We ran r2SCAN+rVV10 on Nb3S4 (space group C2/m) and found that its average potential for lithium uptake down to 0.05 V is 1.12 V, its Li storage capacity down to 0.05 V is 527 mAh/g and its ΔV/V (Li half-cell, discharged to 0.05 V) is 89 %.